Computed values

- InCrO3 (space group R-3): r²SCAN+U mean-field ordering temperature 22 K, Curie–Weiss temperature 22 K, total magnon bandwidth W_mag 7.7 meV